First-principles data

When FePtNi (#107) (+0.8% biaxial strain in the (110) plane) is calculated with LDA, the volume is 12.2 Å³ per atom. We ran SevenNet-l3i5 (machine-learned potential) on BaAuZn2Sn (I4mm) and found that its volume is 25.2 Å³ per atom.